Simulation summary

PET-OMat-S (machine-learned potential) predicts that YSc$_{2}$N$_{3}$ in Immm, No. 71 has a min. optical phonon freq. at Γ (imag. as negative) of 145.1 1/cm.
PET-OMat-S (machine-learned potential) predicts that NaLiIn2Se4 in C2221 has a min. optical phonon freq. at Γ (imag. as negative) of 19.79 1/cm.
PBE+D3(BJ) gives Re2SSe3 in P-3m1 a min. optical phonon freq. at Γ (imag. as negative) of 16.89 1/cm.
DFT (PBE) gives Ti$_{2}$SiGe in C2/m, No. 12 (+2% biaxial strain in the (001) plane) a min. optical phonon freq. at Γ (imag. as negative) of 17.25 1/cm.
vdW-DF-cx predicts that Sc2InGaSe6 in R3 has a min. optical phonon freq. at Γ (imag. as negative) of 58.15 1/cm.
PET-OMAD-S (machine-learned potential) gives TiPd$_{2}$Ag in Fm$\bar{3}$m, No. 225 a min. optical phonon freq. at Γ (imag. as negative) of 131.9 1/cm.
PET-OMat-S (machine-learned potential) predicts that RuNiSi in F$\bar{4}$3m, No. 216 has a min. optical phonon freq. at Γ (imag. as negative) of 214.8 1/cm.
PET-OMAD-S (machine-learned potential) gives MoGeC2 in P3m1 a min. optical phonon freq. at Γ (imag. as negative) of 51.18 1/cm.
DFT (PBE) gives Ga$_{2}$AlAs$_{3}$ in I$\bar{4}$m2, No. 119 (+1% uniaxial strain along [110]) a min. optical phonon freq. at Γ (imag. as negative) of 72.49 1/cm.
PET-OMat-S (machine-learned potential) predicts that Pb$_{7}$S$_{4}$Se$_{3}$ in R3m, No. 160 has a min. optical phonon freq. at Γ (imag. as negative) of 19.56 1/cm.
PET-OMat-S (machine-learned potential) gives PdNiSi$_{2}$ in Pmm2, No. 25 (remark: doubtful) a min. optical phonon freq. at Γ (imag. as negative) of 67.85 1/cm.
DFT (PBEsol) gives t-Te (+2.25% uniaxial strain along [1-100], other dimensions held) a min. optical phonon freq. at Γ (imag. as negative) of 80.22 1/cm.
PET-OMat-S (machine-learned potential) gives SiGe in P6$_{3}$/mmc, No. 194 a min. optical phonon freq. at Γ (imag. as negative) of 64.75 1/cm.
PET-OMat-S (machine-learned potential) predicts that NiAuZn$_{2}$Ge$_{2}$ in R3m, No. 160 has a min. optical phonon freq. at Γ (imag. as negative) of 45.34 1/cm.
PET-MAD-S 1.6 (machine-learned potential) predicts that a sheet of GeI2 (on the lattice of SnI2) has a min. optical phonon freq. at Γ (imag. as negative) of -40.65 1/cm.
MACE-MPA-0 (machine-learned potential) predicts that Li$_{3}$Cl$_{2}$Br in P$\bar{6}$m2, No. 187 has a min. optical phonon freq. at Γ (imag. as negative) of 15.07 1/cm.